Calculated properties

| Compound | Symmetry | Case | Theory | Remark | Result |
|---|---|---|---|---|---|
| InGaZnO4 | P2/m | Ag substituting for Ga (Ag(Ga)), Ga and Zn ordered in rows, charge 0, atom: Ag with 5 O at 1.99 to 2.17 Å, part of the defect | r2SCAN meta-GGA | - | Bader charge of Ag (ground state) 1.11 e |
| adsorbate-free Ag(111) surface | - | ordered monolayer of the phosphonic acid C8H19O3P (R-PO(OH)2 → RPO3H* + ½ H2, R = octyl) | optB88-vdW on rev-vdW-DF2 geometries | this kind of calculation missed its lab check | packing density with the lowest energy per molecule (out of 3.47, 3.97 and 4.63) 3.97 molecules/nm² |
| Ca2Cu6P5 | I4/mmm | r²SCAN geometry | PBEsol + Boltzmann transport with a constant relaxation time | the same calculation in r2SCAN missed its lab check on Hall coefficients for a constant mean free path | ordinary weak-field Hall coefficient at 295 K (negative if electron-like) (field along a) 5.36 ×10⁻¹⁰ m³/C; ordinary weak-field Hall coefficient at 295 K (negative if electron-like) (field along c) -1.62 ×10⁻¹⁰ m³/C; ordinary weak-field Hall coefficient at 295 K (negative if electron-like) (averaged over directions) 3.03 ×10⁻¹⁰ m³/C |
| OH-terminated amorphous SiO2 (4.1 OH nm⁻²) | - | reaction C5H9O2* + H* → tBuCOOH at a full inhibitor layer of pivalic acid (bound by tBuCOOH + OH* → C5H9O2* + H2O; 2.8 per nm²), A = 1.45 nm² per cell | HSE06-D3(BJ)//r2SCAN+rVV10 | r2SCAN+rVV10 missed its lab check on layers' densities and losses; an approximate top, which may be no true saddle; an unconfirmed saddle; one patch of a glass that a learned potential made; the saddle covers only part of the step; the slab has a lower form | activation barrier 1.23 eV |
| gas-phase dissociation TiCpCl3⁻ → TiCl3 + Cp⁻ | - | - | ωB97M-V//ωB97X-D3(BJ) | not checked against measurements | dissociation energy at 0 K 3.58 eV |
| gas-phase ion-pair formation e⁻ + ScHEt2 → ScHEt⁺ + C2H5⁻ + e⁻ | - | - | B2GP-PLYP-D3(BJ)//ωB97X-D3(BJ) | not checked against measurements | thermochemical threshold energy at 0 K 9.10 eV |
| reaction Co(acac)2(g) + SiHCl3(g) → CoSi(s) + 2/3 CH2CCHCCH(g) + 4/3 C2H4(g) + 4 CO(g) + 2 H2(g) + 3 HCl(g) | - | acac: acetylacetonate | optB88-vdW//rev-vdW-DF2 | this method missed its lab check, putting depositions too far uphill | electronic reaction energy 10.16 eV; reaction free energy with each gas at 1 bar (200 °C) 2.65 eV; reaction free energy with each gas at 1 bar (300 °C) 1.31 eV; reaction free energy with each gas at 1 bar (400 °C) -0.03 eV |
| gas-phase dissociation MoCp2H⁻ → MoCpH⁻ + Cp | - | - | ωB97M-V//ωB97X-D3(BJ) | not checked against measurements | dissociation energy at 0 K 4.67 eV |
| one K atom on free-standing monolayer 1H-WS2 with one S vacancy in the upper face | - | where it lands from below | r2SCAN+rVV10 | - | Bader charge of K 0.90 e; Hirshfeld moment of K 0.00 μB; net spin moment 1 μB; shortest K-S distance 3.08 Å |
| electron-attachment-induced dissociation of gaseous BI into I⁻ and a neutral boron atom | - | - | CCSD(T)//ωB97X-D3(BJ) | not checked against measurements | thermochemical threshold energy at 0 K 0.41 eV |
| amorphous In-Ga-Zn oxide (In:Ga:Zn = 2:1:3) | - | O atom (bonded to 2 In and 2 Zn; 3.99 Å from the defect) at an O vacancy holding one H (charge +1; as H on metal; the missing O was bonded to 2 In, 1 Ga and 1 Zn; nearest metals In at 2.1 Å, In at 2.3 Å, Ga at 2.3 Å, Zn at 3.0 Å and Zn at 3.4 Å) | r2SCAN meta-GGA | not checked against measurements; a learned potential made the glass; without the cell's charged background, about 0.2 eV higher per unit of positive charge; with the core hole its sign may differ | initial-state O 1s binding-energy shift (relative to its element's mean in the defect-free film) 0.24 eV; initial-state O 1s binding-energy shift (relative to the same atom without the defect) -0.07 eV |
| hydrogen transfer from adsorbed SiHN(CH3)2 to the Si-terminated TiSi(210) surface (b < c < a setting) to form adsorbed SiN(CH3)2 | - | - | optB88-vdW//rev-vdW-DF2 | not checked against measurements | reaction energy (each species adsorbed separately) 0.18 eV |
| wurtzite BeO | P63mc | N on O's site, charge -1, no free-carrier scattering, 1e20 defects/cm³, averaged over directions | r2SCAN + T-matrix and Boltzmann transport | this method missed its lab check on dopants that give free carriers; the defect's scattering is probably a little low; the change in the bonds probably reaches beyond the atoms calculated | lattice thermal conductivity at 300 K (with only the defect's force-constant change) 295 W/(m K) |
| OH-terminated wurtzite ZnO(0001) with a bridging hydroxyl density of 5.6 nm⁻² | - | reaction Hf(NMe2)4 → Hf(NMe2)3* + NMe2* (with further changes of bonds; Hf(NMe2)4 = tetrakis(dimethylamido)hafnium), A = 1.08 nm² per cell | r2SCAN+rVV10 | this method missed its lab check on barriers; crowded by its periodic images; the polar slab has an unscreened field; the saddle may be that of another motion | transition-state energy (relative to the separated reactants) -3.02 eV |
| CH3CH(CH3)CH2C(CH3)CH3 on Ru(10-15) | - | - | rev-vdW-DF2 | - | shortest bond from adsorbate C to surface Ru 2.15 Å; shortest bond from adsorbate H to surface Ru 1.86 Å; longest C-C bond length within the adsorbate 1.54 Å; C-H bond length within the adsorbate 1.20 Å |
| clean TiN(100) vs. a-SiO2 with 4.1 OH/nm² | - | initial uptake of (1-ethyl-1,4-cyclohexadiene)(ethylbenzene)ruthenium after the inhibitor ethanol (100 Pa; a layer with a one-molecule gap in each cell wherever it stays), p_precursor = 10 Pa | transition-state theory on rev-vdW-DF2//r2SCAN+rVV10 (no better than guessing on published processes) | this method missed its lab check on sticking probabilities; first steps on ideal surfaces, not a film's selectivity; one patch of a glass that a learned potential made; the limits are for a further step that takes 1 s or no time; the reference surface relaxed to a lower form; the slab has a lower form; this approach missed its lab check on selectivity; uptake on SiO2 is rough; uptake on TiN(100) may be too low | lower limit of log10 of the uptake rate on TiN(100) over that on SiO2 (150 °C) -48.7; lower limit of log10 of the uptake rate on TiN(100) over that on SiO2 (250 °C) -39.4; lower limit of log10 of the uptake rate on TiN(100) over that on SiO2 (350 °C) -32.9; upper limit of log10 of the uptake rate on TiN(100) over that on SiO2 (150 °C) -42.6; upper limit of log10 of the uptake rate on TiN(100) over that on SiO2 (250 °C) -31.6; upper limit of log10 of the uptake rate on TiN(100) over that on SiO2 (350 °C) -25.7 |